Crystal  System  Theory  Remark  Result
bare a-HfO2  C atom (in C2H3O2; bonded to 3 H and C) of reacted acetic acid (split into C2H3O2 (on Hf) and H (on O)), surface coverage 0.84 nm⁻²  PBEsol ΔSCF on r2SCAN+rVV10 geometries  not checked against measurements; one small patch, and a learned potential made the glass; other products may be lower  core-level C 1s binding-energy shift (relative to C bonded to 3 H and C in gaseous AcOH) -1.03 eV
(101) surface of α-cristobalite SiO2 with a single-silanol density of 4.9 nm⁻²  C atom (in C7H14HfN3; bonded to H, 2 C and Hf; one of 5 alike) of the adsorbed product of the step O-Hf(C5H5)(NMe2)2* + N2H4 → O-Hf(C5H5)(NMe2)(NHNH2)* + HNMe2 (earlier: HfCp(NMe2)3 binds at O-H and loses NMe2 as HNMe2), surface coverage 0.61 nm⁻²  PBEsol ΔSCF on r2SCAN+rVV10 geometries  not checked against measurements; the product may have lower forms  core-level C 1s binding-energy shift (relative to C bonded to H, 2 C and Hf in gaseous HfCp(NMe2)3) 0.55 eV